Computed values

Formula, Symmetry, System, Functional, Remark, Result
diamond cubic Si, Fd-3m, "Sb on Si's site next to interstitial Si, net spin 1 μB at charge +2 and 0 μB at charge +1", DD-r2SCAN, it has rearranged away from the named sites; the pair isn't bound at some charges, transition level above valence band (+2/+1) 0.27 eV; transition level below conduction band (+2/+1) 0.88 eV
MgO, Fm-3m, "F on O's site next to Ga on Mg's site, in its lowest form at each charge", HSE06, the pair may not be bound; not checked against measurements, transition level above valence band (+2/0) 4.70 eV; pressure coefficient of the transition level's height above the valence band (+2/0) 27 meV/GPa; pressure coefficient of the transition level's depth below the conduction band (+2/0) 38 meV/GPa
alpha-arsenic triselenide, -, "Au_As defect, 4e Wyckoff site, 3 Se neighbours, mean distance 2.43 Å", r2SCAN+rVV10 with HSE06 band edges, "spin-orbit coupling matters here, and is left out; less sure for a partly filled d or f shell; a lower state may be missing; a charge may not be stable", transition level above valence band (+1/0) 0.33 eV; transition level below conduction band (+1/0) 1.67 eV
zeta-niobium pentoxide, -, Co_Nb defect, DD-RSH-CAM, less sure for a partly filled d or f shell; this method missed its lab check, transition level above valence band (-1/-2) 2.16 eV; transition level below conduction band (-1/-2) 2.66 eV; transition level above valence band (-2/-3) 2.74 eV; transition level below conduction band (-2/-3) 2.08 eV
rock-salt PbSe, Fm-3m, interstitial Cl, r2SCAN+rVV10 with HSE06 band edges, "a lower state may be missing; the guest may have taken a host atom's site; spin-orbit coupling matters here, and is left out; this method missed its lab check", transition level above valence band (+1/-1) 0.28 eV; transition level below conduction band (+1/-1) 0.44 eV
2H-molybdenum diselenide, -, Er_Mo defect, DD-RSH-CAM, the carriers may be the host's own; this method missed its lab check; 4f levels left out, transition level above valence band (0/-1) 0.30 eV; transition level below conduction band (0/-1) 1.09 eV; transition level above valence band (-1/-2) 0.75 eV; transition level below conduction band (-1/-2) 0.63 eV
ferroelectric lithium tantalate, "R3c, rhombohedral", Rh_Ta defect, DD-RSH-CAM, less sure for a partly filled d or f shell, transition level above valence band (+1/-1) 2.47 eV; transition level below conduction band (+1/-1) 4.07 eV; transition level above valence band (-1/-2) 2.85 eV; transition level below conduction band (-1/-2) 3.69 eV; transition level above valence band (-2/-3) 5.30 eV; transition level below conduction band (-2/-3) 1.24 eV
ordered Hf₀.₅Zr₀.₅O₂, "P1̄, triclinic", "Kᵢ defect, ordered alloy", r2SCAN with HSE06 band edges, a lower state may be missing; the host's gap may be too narrow; the carriers probably lie mostly on the host's atoms, transition level above valence band (+1/0) 4.68 eV; transition level below conduction band (+1/0) 0.69 eV